LuCuAl$_4$(101) surface (space group I4/mmm) by DFT-r2SCAN -> E$_{surf}$ 1.4 J/m²
Be7SiN6 (space group Pmm2), (010) surface by DFT-r2SCAN -> E$_{surf}$ 1.4 J/m²
TiV$_2$B$_4$(010) surface (space group Immm) by DFT-r2SCAN -> E$_{surf}$ 4.0 J/m²
FeNbO$_4$(011) surface (space group P2$_1$2$_1$2) by r2SCAN+U -> E$_{surf}$ 0.9 J/m²
CeZr$_2$GeO$_8$(100) surface (space group I-42m) by DFT-r2SCAN -> E$_{surf}$ 1.4 J/m²
CaAg$_4$Al$_8$Si(111) surface (space group P4mm) by DFT-r2SCAN -> E$_{surf}$ 1.1 J/m²
TiW$_7$(112) surface (space group P4/mmm) by DFT-r2SCAN -> E$_{surf}$ 3.4 J/m²
MgGa$_2$SnN$_4$(102) surface (space group I-42m) by DFT-r2SCAN -> E$_{surf}$ 1.9 J/m²
Zr6InSb (space group Pm-3), (111) surface by DFT-r2SCAN -> E$_{surf}$ 1.5 J/m²
LiMg$_2$AlS$_4$(103) surface (space group I-4) by DFT-r2SCAN -> E$_{surf}$ 0.8 J/m²
NaCuO$_2$(100) surface (space group Amm2) by r2SCAN+U -> E$_{surf}$ 0.9 J/m²
W$_2$B$_3$(01-12) surface (space group R-3m) by r2SCAN+rVV10 -> E$_{surf}$ 3.6 J/m²
Ta$_2$Nb$_2$Re$_3$(105) surface (space group I4/mmm) by DFT-PBEsol -> E$_{surf}$ 3.5 J/m²
WTc$_3$(211) surface (space group P4$_2$/mmc) by DFT-r2SCAN -> E$_{surf}$ 3.0 J/m²
Sc$_2$(CN$_2$)$_3$(01-12) surface (space group R-3c) by DFT-r2SCAN -> E$_{surf}$ 0.6 J/m²
Cs$_3$KO(10-10) surface (space group P6$_3$/mmc) by DFT-r2SCAN (remark: perhaps lowered by a distortion) -> E$_{surf}$ 0.0 J/m²